First-principles data

1. substitutional defect Mo_Te in an unsupported 2H-MoTe2 sheet one monolayer thick: HSE06 hybrid DFT (remark: not checked against measurements) formation energy when neutral (from bcc Mo and solid Te) 4.08 eV, E_form of the neutral defect, Mo-rich 3.58 eV, E_form of the neutral defect, Te-rich 5.08 eV
2. interstitial vanadium inside the layer in free-standing monolayer 2H-WSe2: rev-vdW-DF2 (remark: the same atoms are lower as another defect; not checked against measurements) ΔHf(q = 0) vs bcc V 3.40 eV
3. Sb on Sn's site beside a vacancy of S in free-standing monolayer 1T-SnS2: HSE06 hybrid DFT (remark: not checked against measurements) formation energy when neutral (from solid Sb, α-Sn and α-S) 2.38 eV
4. Au on Se's site in free-standing monolayer InSe: HSE06 hybrid DFT (remark: a lower bound, as the guest's own compounds aren't counted; not checked against measurements) ΔEf, neutral charge state, In-rich, Au supplied by fcc Au 1.60 eV, ΔEf, neutral charge state, Se-rich, Au supplied by fcc Au 2.89 eV
5. Bi adatom on free-standing monolayer h-BN: rev-vdW-DF2 (remark: not checked against measurements) uncharged defect formation energy with solid bismuth as the reservoir 2.60 eV
6. hafnium substituting for tungsten next to one hydrogen adatom in free-standing monolayer 2H-WS2: r2SCAN+rVV10 (remark: the same atoms are lower as another defect; a lower bound, as the guest's own compounds aren't counted; not checked against measurements) energy to form the neutral defect at the W-rich limit, taking Hf from its hcp phase and H from gaseous H2 -0.26 eV, energy to form the neutral defect at the S-rich limit, taking Hf from its hcp phase and H from gaseous H2 -2.80 eV
7. Bi_Sn defect in a free-standing 1T-SnSe2 monolayer: r2SCAN+rVV10 (remark: a lower bound, as the guest's own compounds aren't counted; not checked against measurements) formation energy of the neutral defect (Sn-rich, Bi from solid Bi) 1.10 eV, formation energy of the neutral defect (Se-rich, Bi from solid Bi) -0.01 eV
8. C_S in free-standing monolayer GaS: rev-vdW-DF2 (remark: a lower bound, as the guest's own compounds aren't counted; not checked against measurements) formation energy of the defect in its neutral state, Ga-rich, with C from graphite 2.94 eV, formation energy of the defect in its neutral state, S-rich, with C from graphite 4.22 eV
9. Ga-doped puckered GeS monolayer, Ga on the Ge sublattice, free-standing: r2SCAN+rVV10 (remark: a lower bound, as the guest's own compounds aren't counted; not checked against measurements) formation energy of the neutral defect (Ge-rich, Ga from solid Ga) 0.08 eV, formation energy of the neutral defect (S-rich, Ga from solid Ga) -0.24 eV
10. rhenium substituting for molybdenum next to one hydrogen adatom in free-standing monolayer 2H-MoS2: r2SCAN+rVV10 (remark: a lower bound, as the guest's own compounds aren't counted; not checked against measurements) energy to form the neutral defect at the Mo-rich limit, taking Re from its hcp phase and H from gaseous H2 2.74 eV, energy to form the neutral defect at the S-rich limit, taking Re from its hcp phase and H from gaseous H2 -0.04 eV
11. Si on an outer site of N in free-standing monolayer WSi2N4: rev-vdW-DF2 (remark: depends on the cell's size; not checked against measurements) formation energy when neutral (from diamond-structure Si and N2 gas) 4.79 eV
12. a vacancy of As beside a vacancy of As in free-standing monolayer arsenene (buckled honeycomb): r2SCAN+rVV10 (remark: depends on the cell's size; not checked against measurements) uncharged defect formation energy with solid arsenic as the reservoir 2.35 eV, formation energy when neutral (with As from the monolayer itself) 2.54 eV
13. V_Mo substitution paired with a neighbouring Se vacancy in unsupported monolayer 2H-MoSe2: rev-vdW-DF2 (remark: a lower bound, as the guest's own compounds aren't counted; not checked against measurements) E_f (q = 0, Mo-rich, μ_V = μ(bcc V)) 1.82 eV, E_f (q = 0, Se-rich, μ_V = μ(bcc V)) 0.90 eV
14. Ag on Pd's site beside a vacancy of Se in free-standing monolayer PdSe2 (pentagonal): HSE06 hybrid DFT (remark: a hybrid suits the metal reservoir poorly; a lower bound, as the guest's own compounds aren't counted; not checked against measurements) ΔEf, neutral charge state, Se-rich, Ag supplied by fcc Ag 1.96 eV, ΔEf, neutral charge state, Pd-rich, Ag supplied by fcc Ag 2.61 eV
15. Pd_Pt defect in a free-standing 1T-PtS2 monolayer: HSE06 hybrid DFT (remark: a hybrid suits the metal reservoir poorly; a lower bound, as the guest's own compounds aren't counted; not checked against measurements) ΔEf, neutral charge state, Pt-rich, Pd supplied by fcc Pd 0.80 eV, ΔEf, neutral charge state, S-rich, Pd supplied by fcc Pd -0.64 eV
16. Cl-doped puckered SnS monolayer, Cl on the S sublattice, free-standing: HSE06 hybrid DFT (remark: depends on the cell's size; not checked against measurements) formation energy for q = 0, chemical potentials from Cl2 gas and α-S 0.62 eV